Simulation summary

When TaNiAl6 in #5 is calculated with r2SCAN meta-GGA, the average distance d_avg from Ta to the 12 nearest atoms is 2.804 Å.
When Hf2TaIr5 in #55 is calculated with r2SCAN meta-GGA, the average distance d_avg from Ta to the 12 nearest atoms is 2.854 Å.
We ran r2SCAN meta-GGA on Ta3VPt12 in #42 and found that its average distance d_avg from Ta to the 12 nearest atoms is 2.794 Å.
We ran DFT (PBEsol) on TaNbNi2Pt2 in #25 and found that its average distance d_avg from Ta to the 12 nearest atoms is 2.721 Å.
We ran r2SCAN meta-GGA on Hf2TaZr3GaBi2 in #38 and found that its average distance d_avg from Ta to the 12 nearest atoms is 3.090 Å.